With PBEsol, we obtain for the Si solute atom at the (111) surface of Ir (space group Fm-3m, cubic) (Si adsorbed at a threefold hcp site on the terrace, one every 8.1 Å along the step direction, unreconstructed (332) vicinal with 12.5 Å wide terraces and close-packed type-B steps (triangular microfacets)) a z − z(unrelaxed terrace) of 1.68 angstrom and a nearest Si–Ir separation of 2.36 angstrom.